Calculated properties

Bi1 I1 Mg1 Te2 (space group C2/m, monoclinic) by r2SCAN => formation enthalpy -0.68 eV atom⁻¹
Cu1 Hf1 Ti1 (space group P4/nmm, tetragonal) by r2SCAN+rVV10 => formation enthalpy -0.12 eV atom⁻¹